DFT results

Crystal	Symmetry	Case	Functional	Lattice constant a [Å]	Lattice constant b [Å]	Lattice constant c [Å]	Density [g/cm³]	Mean distance to the nearest neighbour [Å]
triclinic SnY2Te4	No. 2	ordered variant in C2/m	hybrid DFT (HSE06)	4.394	7.632	8.548	5.361	3.065